Calculated properties

DFT-PBEsol predicts that GaAlAs2 in P3m1 has a cell volume per atom of 22.8 Å³/atom.

PBE0@PBE predicts that K3NaS2O8 in No. 164 ((10-10)-plane biaxial strain: +2.4%, cell clamped out of plane) has a calculated lowest direct band-gap energy E_dir of 8.022 eV.